MnO2 (space group Pbca)
functional: r²SCAN+U
density ρ: 5.00 g/cc
expt.: MnO2 (β, P42/mnm): density = 5.03 g/cm³

nickel cobalt selenide (NiCoSe2) (space group P-3m1, #164), NSP calculation
functional: r²SCAN
density ρ: 7.71 g/cc
cohesive energy (E_coh): 3.79 eV atom⁻¹
electronic density of states at the Fermi level N(EF): 0.774 per eV per atom

titanium tantalum carbide (Ti2TaC2) (space group C2/m, #12)
functional: r²SCAN
density ρ: 8.10 g/cc
E_hull (compound itself excluded from the hull): 7 meV per atom
cohesive energy (E_coh): 7.38 eV atom⁻¹
electronic density of states at the Fermi level N(EF): 0.29 per eV per atom

copper niobium palladium sulfide (Cu3NbPdS4) (space group I222, #23)
functional: r²SCAN+rVV10
density ρ: 5.39 g/cc
E_hull (compound itself excluded from the hull): 92 meV per atom
cohesive energy (E_coh): 4.54 eV atom⁻¹

titanium oxide (Ti3O) (space group P-31c, #163)
functional: GGA-PBE
density ρ: 4.85 g/cc
E_hull (compound itself excluded from the hull): -16 meV per atom
cohesive energy (E_coh): 6.14 eV atom⁻¹
electronic density of states at the Fermi level N(EF): 0.57 per eV per atom

manganese chromium oxide (Mn3CrO6) (space group Ia-3, #206)
functional: r²SCAN+U
density ρ: 4.97 g/cc
E_hull (compound itself excluded from the hull): -22 meV per atom

KTl (space group P-6)
functional: r²SCAN
density ρ: 4.78 g/cc
E_hull (compound itself excluded from the hull): 44 meV per atom
cohesive energy (E_coh): 1.61 eV atom⁻¹
electronic density of states at the Fermi level N(EF): 0.30 per eV per atom

cesium chromium silver arsenide (Cs4CrAgAs2) (space group Imm2, #44)
functional: r²SCAN
density ρ: 4.68 g/cc
E_hull (compound itself excluded from the hull): 55 meV per atom
cohesive energy (E_coh): 2.23 eV atom⁻¹

cobalt sulfide (Co4S5) (space group I-4, #82)
functional: r²SCAN
density ρ: 3.98 g/cc
E_hull (compound itself excluded from the hull): 180 meV per atom
cohesive energy (E_coh): 4.10 eV atom⁻¹
electronic density of states at the Fermi level N(EF): 0.72 per eV per atom

cubic Laves phase ScIr2
functional: r²SCAN
density ρ: 14.32 g/cc
E_hull (compound itself excluded from the hull): 37 meV per atom
cohesive energy (E_coh): 6.90 eV atom⁻¹
electronic density of states at the Fermi level N(EF): 0.61 per eV per atom

Mo6Sb11Te3 (space group Imm2)
functional: GGA-PBE
density ρ: 8.46 g/cc
E_hull (compound itself excluded from the hull): -27 meV per atom
cohesive energy (E_coh): 3.83 eV atom⁻¹
electronic density of states at the Fermi level N(EF): 0.45 per eV per atom

potassium lithium vanadium oxide (KLi2VO4) (space group I-42m, #121)
functional: r²SCAN
density ρ: 2.80 g/cc
cohesive energy (E_coh): 4.96 eV atom⁻¹